Calculated properties

β-silicon carbide, -1% biaxial strain in the (001) plane by PBEsol => static dielectric constant κ 10.3 [experiment: unstrained SiC (β, F-43m): static permittivity 9.72 (300 K)]